## 4H-SiC:Ga (P63mc, [Ga] = 1.3×10²¹ cm⁻³, 2.78% of Si sites), periodic array of neutral dopants, site beside 4 C (hexagonal), at the undoped r2SCAN lattice, site symmetry 3m, no spin-orbit coupling
TASK on r2SCAN geometries results
remark: not checked against measurements; another form is close in energy, and other methods may prefer it
Bloch spectral weight of the unfolded band at the Fermi level E<sub>F</sub>: 69 %
gallium admixture in the band at the Fermi energy: 6.8 %
host band weight on the substitution site before doping (at the Fermi surface): 0.7 %

## bulk GaAs (F-43m) in which 3.12% of the gallium sites are occupied by tin (impurity density 6.9×10²⁰ cm⁻³), periodic array of neutral dopants, at the undoped r2SCAN lattice, no spin-orbit coupling
TASK on r2SCAN geometries results
remark: not checked against measurements
Bloch spectral weight of the unfolded band at the Fermi level E<sub>F</sub>: 63 %
tin admixture in the band at the Fermi energy: 14 %
host band weight on the substitution site before doping (at the Fermi surface): 1.9 %

## 3C-SiC (F-43m) with Ga on 6.25% of the Si sites (3.0×10²¹ cm⁻³), periodic array of neutral dopants, at the undoped r2SCAN lattice, no spin-orbit coupling
LAK on r2SCAN geometries results
remark: not checked against measurements
Bloch spectral weight of the unfolded band at the Fermi level E<sub>F</sub>: 70 %
gallium admixture in the band at the Fermi energy: 8.2 %
host band weight on the substitution site before doping (at the Fermi surface): 1.8 %

## P63mc ZnO containing 2.6×10²¹ cm⁻³ of H_O substitutional defects (6.25% of O sites), periodic array of neutral dopants, at the undoped r2SCAN lattice, site symmetry 3m, no spin-orbit coupling
TASK on r2SCAN geometries results
remark: not checked against measurements; another form is close in energy, and other methods may prefer it
Bloch spectral weight of the unfolded band at the Fermi level E<sub>F</sub>: 57 %
hydrogen admixture in the band at the Fermi energy: 2.2 %
host band weight on the substitution site before doping (at the Fermi surface): 3.6 %